compound  space group  case  theory  remark  result
H interstitial in amorphous Sn-Zn-O (Sn:Zn = 1:2)  -  -  HSE06 (relaxed in HSE06)  a learned potential made the glass; not checked against measurements; some of its traps are shallow in r2SCAN, and may ionise in a larger cell  standard deviation over sites of the energy as a hydroxyl beside two trapped electrons less that as a hydride (charge -1) 0.32 eV
(Ca, W) co-doped monoclinic Hf0.5Zr0.5O2 (P21/c) with 3.12% Ca and 3.12% W on the cation sites  -  stress-free, Hf15Zr15CaWO64 SQS supercell, one configuration  HSE06 on r2SCAN+rVV10 geometries  not checked against measurements  theoretical band gap (counting any defect levels) 3.8 eV
antiparallel ZnBr2/ZrS2 heterobilayer (CdI2-type ZnBr2 on top) in AbC BaC stacking  -  stacking sequence read from the bottom up, capital letters denote anions, lattice-matched by strain  rev-vdW-DF2  not checked against measurements  valence band maximum relative to the vacuum above -6.583 eV; conduction band minimum relative to the vacuum above -5.383 eV
amorphous ZrO2  -  reaction Zr-O + HBr → Zr-Br + H-O of one molecule with one Zr-O bond, at one 2.05 Å bond picked as typical, with the attacked Zr bonded to 7 O, and the leaving O to 3 Zr at angles of 98° and 140° to the bond, in the product  r2SCAN+rVV10  a learned potential made the glass; other bonds change too; the molecule falls apart with no barrier; the attacked bond doesn't fully break  Bader charge of the attacked Zr 2.62 e; Bader charge of the leaving O -1.36 e; Bader charge of the molecule's Br -0.63 e; Bader charge of the transferred H 0.61 e
amorphous In-Ga-Zn oxide (In:Ga:Zn = 1:1:4)  -  Zn atom (bonded to 4 O; 3.18 Å from the defect) at an O vacancy holding one H (charge -1; as H on metal; the missing O was bonded to 1 Ga and 2 Zn; nearest metals Zn at 1.4 Å, Ga at 1.8 Å, Zn at 2.0 Å, Zn at 3.4 Å and In at 3.6 Å)  LAK on r2SCAN geometries  such values missed their lab check; a learned potential made the glass; it may ionize in a larger cell; metals trap two of the electrons, and in HSE06 such forms are almost never as stable as charge +1  quadrupole coupling C_Q of ⁶⁷Zn -12.8 MHz
Sn adatom (single, isolated) on monolayer h-BN  -  -  r2SCAN+rVV10  this method missed its lab check on metal adatoms  adsorption energy from the free atom (negative if bound) -0.553 eV
(101) α-cristobalite SiO2 bearing 4.9 NH2 groups per nm²  -  etch step (*O)3Si(NH2) + HF(g) + H2O(g) → (*O)3SiF + H2O(g) + NH3(g) (HF replacing NH2, with H2O as the proton's relay), 1.63 nm² surface cell  HSE06-D3(BJ)//r2SCAN+rVV10 with a CCSD(T) cluster correction  not checked against measurements; the surface is metastable, as it has a lower form  co-adsorption energy of both molecules before reaction (negative if bound) -1.15 eV; reaction energy (from the separated reactants to the separated products) -0.69 eV; reaction energy (from the separated reactants to the adsorbed products, before desorption) -1.51 eV; desorption energy of both gaseous products 0.82 eV
rutile SnO2  P42/mnm  Cr on Sn's site, charge +2, spin 1, about C2v symmetry, nucleus: O with 2 Sn at 2.21 Å and 1 Cr at 2.26 Å, 2.26 Å from the atom with the most spin  HSE  -  isotropic ¹⁷O hyperfine coupling a -27.6 MHz; axial ¹⁷O hyperfine coupling b (A∥ = a + 2b) -66.8 MHz; quadrupole coupling eQVzz/h of ¹⁷O -13.4 MHz; field-gradient asymmetry η 0.06; net spin on the atom (in its Voronoi cell) 0.923 electrons; net s spin on the atom (in its PAW sphere) 0.014 electrons
SnF4(001) facet  -  reaction Sn(OH)* + 3 F* → Sn vacancy + SnF3(OH)(g) at a top Sn atom (originally bonded to 6 F), 1.65 nm² surface cell  rev-vdW-DF2//r2SCAN+rVV10  not checked against measurements  desorption energy of the etch product 3.59 eV
α-Ga2O3 (R-3c) with 1.56 % of the Ga atoms substituted by W, i.e. 6.5×10²⁰ W per cm³  -  neutral dopants arranged periodically, fixed undoped r2SCAN cell, without spin-orbit interaction  r²SCAN  not checked against measurements  band velocity relative to the undoped band's (corrected for the array's band folding, conduction band, at the level that one electron per dopant would reach) 0.99; spectral weight kept by the unfolded band (conduction band, at the level that one electron per dopant would reach) 99 %; share of the band on W (conduction band, at the level that one electron per dopant would reach) 0.3 %; share of the band on the replaced atom before doping (conduction band, at the level that one electron per dopant would reach) 0.8 %
ordered Hf0.5Zr0.5O2  Pc  O(i)-Ta(Hf), chemically ordered alloy, most stable configuration at every charge state  r²SCAN  not checked against measurements  relaxation volume (charge +1, Fermi level at the valence band top) 2.9 Å³; relaxation volume (charge +1, Fermi level at the conduction band bottom) 5.0 Å³; slope of the formation energy with tensile biaxial strain in the (001) plane (charge +1, Fermi level at the valence band top) 30 meV/%; slope of the formation energy with tensile strain under uniaxial stress along [100] (charge +1, Fermi level at the valence band top) -27 meV/%
amorphous In-Ga-Zn oxide (In:Ga:Zn = 1:3:2)  -  O atom (bonded to 1 In, 1 Ga and 2 Zn; 3.69 Å from the defect) at an O vacancy (charge 0; the missing O was bonded to 3 Ga; nearest metals Ga at 1.6 Å, Ga at 2.5 Å, Zn at 2.6 Å, Ga at 2.6 Å and Ga at 3.3 Å)  r²SCAN  not checked against measurements; a learned potential made the glass; with the core hole its sign may differ  initial-state O 1s binding-energy shift (relative to its element's mean in the defect-free film) 0.15 eV; initial-state O 1s binding-energy shift (relative to the same atom without the defect) -0.14 eV
MoTe2 (2H polytype, P63/mmc) containing 2.6×10²⁰ Ta atoms per cm³ on 2% of its Mo lattice sites  -  non-SOC calculation, bulk layered phase, ordered array of charge-neutral dopants, undoped lattice constants from r2SCAN+rVV10  r2SCAN on r2SCAN+rVV10 geometries  not checked against measurements  dopant scattering potential for holes (rms matrix element times cell volume, between states 1.08 Å⁻¹ apart and 0.10 eV from the band edge) 30 eV Å³
WSi2(112) surface reaction WO2Cl2* → WOCl2* + O* (tetragonal structure, Si-terminated slab, 12.1 at./nm² of preadsorbed O)  -  surface cell area 1.24 nm²  rev-vdW-DF2  this method missed its lab check on clean surfaces' barriers; the barrier may be far too high, as the path may not begin at the reactant's lowest pose; the surface itself rearranges; the layer rearranges into a higher form than its reference, and a lower one may exist; may include a further rebuilding of the surface; only an estimate, as no saddle converged  energy of the transition state relative to the gas-phase reactant -0.78 eV; energy of the transition state less that on the clean surface, both relative to the gas 1.07 eV
interstitial O atom near the interface of a SiO2 layer on Si(110)  -  1.2 Å deep in the Si from interface 2, bonds to 2 Si at charge 0 vs. 2 Si at charge -2  r²SCAN  one site in one model; its rebonding leaves an atom further out short of a bond; a charge may be bound only by the small cell; the same calculation in HSE06 missed its lab check  effective correlation energy U (charge -1) -2.58 eV
diffusion of the interstitial N along the coincidence interface of C54 TiSi2(001) with N-terminated wurtzite AlN(000-1)  -  surface unit cell ratio 4:9, rotation angle 0.1°, AlN strain 2.5% and 1.9%, axis convention a < b < c  GGA-PBEsol  the same calculation in r2SCAN missed its lab check; an idealized interface  segregation energy from the same defect in bulk TiSi2 (negative if bound) -2.12 eV